DFT results

With GGA-PBEsol, we obtain for ordered Cs0.25K0.25Rb0.5CaAs in I4mm, tetragonal an ε∞ (isotropic average) of 6.080, an onset of the high-absorption region (α ≥ 10/μm) of 2.148 eV, a 589 nm reflectivity of 30.57 %, an optical constant n at 589 nm of 3.415, an extinction coefficient at 589 nm of 0.425 and an optical constant n at 193 nm of 1.121.

With GGA-PBEsol, we obtain for TeSe3O8 in C2, monoclinic an ε∞ (isotropic average) of 5.522 and a n_avg (long-wavelength limit, mean over directions) of 2.350.